Relaxed structures from a DFT study of these cases:
- solid W(C8H10O2)(CO)3 (C8H10O2 has SMILES COc1cccc(OC)c1); molecular crystal, hypothetical packing copied from the Cr analogue
- gaseous W(C8H10O2)(CO)3 (C8H10O2 has SMILES COc1cccc(OC)c1); hypothetical packing copied from the Cr analogue

They can include metastable forms, forms that only their symmetry keeps from distorting, and reference structures, such as a clean host or a free molecule. Many lattices were held, and may come from another functional.

The crystal (W(C8H10O2)(CO)3), relaxed in rev-vdW-DF2 with the lattice free:
{"group": "Pnma", "cell": {"a": 11.871, "b": 13.888, "c": 13.68}, "sites": [["C", "4c", 0.008, 0.25, 0.6233], ["C", "4c", 0.0274, 0.25, 0.1101], ["C", "4c", 0.082, 0.25, 0.3366], ["C", "4c", 0.1673, 0.75, 0.0976], ["C", "4c", 0.2205, 0.75, 0.323], ["C", "4c", 0.2432, 0.75, 0.559], ["C", "8d", 0.0148, 0.1488, 0.8521], ["C", "8d", 0.0353, 0.0111, 0.3659], ["C", "8d", 0.0506, 0.6612, 0.3682], ["C", "8d", 0.0827, 0.1603, 0.0957], ["C", "8d", 0.1656, 0.6602, 0.3387], ["C", "8d", 0.1983, 0.1612, 0.0681], ["C", "8d", 0.2127, 0.5109, 0.0729], ["C", "8d", 0.233, 0.6505, 0.7859], ["H", "4c", 0.0614, 0.75, 0.8694], ["H", "4c", 0.0956, 0.25, 0.5997], ["H", "4c", 0.1535, 0.75, 0.5425], ["H", "4c", 0.1909, 0.25, 0.8013], ["H", "8d", 0.0303, 0.5629, 0.6138], ["H", "8d", 0.0357, 0.0935, 0.1046], ["H", "8d", 0.0533, 0.0165, 0.287], ["H", "8d", 0.1122, 0.0245, 0.4088], ["H", "8d", 0.1412, 0.5261, 0.0242], ["H", "8d", 0.1862, 0.5133, 0.1501], ["H", "8d", 0.2127, 0.5933, 0.3306], ["H", "8d", 0.2195, 0.063, 0.5606], ["O", "4c", 0.0238, 0.25, 0.4066], ["O", "4c", 0.2255, 0.75, 0.0275], ["O", "8d", 0.0114, 0.0824, 0.6117], ["O", "8d", 0.0647, 0.0846, 0.8883], ["O", "8d", 0.1802, 0.5875, 0.8216], ["O", "8d", 0.2388, 0.582, 0.5506], ["W", "4c", 0.071, 0.75, 0.2134], ["W", "4c", 0.1779, 0.25, 0.221]]}

A free molecule (11 C, 10 H, 5 O and 1 W atoms), relaxed in rev-vdW-DF2:
27
pbc="F F F"
H 0.688 -4.136 -1.963
H -0.116 -2.62 -2.494
H 1.683 -2.782 -2.593
H 0.36 2.035 4.143
H -0.389 2.508 2.58
H 1.391 2.706 2.836
H 1.128 1.861 -1.82
H 1.143 -0.546 -2.483
H 0.978 2.546 0.576
H 0.591 -1.653 1.703
O -2.541 2.124 -2.284
O -2.826 -2.126 -1.216
O -2.996 1.082 1.958
C -1.983 1.413 -1.535
C -2.173 -1.216 -0.864
C -2.278 0.758 1.088
O 0.89 -2.602 -0.657
O 0.712 0.728 2.638
C 0.781 -3.047 -2.019
C 0.508 2.086 3.06
C 1.029 1.095 -1.051
C 1.045 -0.277 -1.434
C 0.95 1.491 0.315
C 0.721 -0.89 0.938
C 0.889 -1.268 -0.424
C 0.796 0.483 1.308
W -0.983 0.25 -0.306
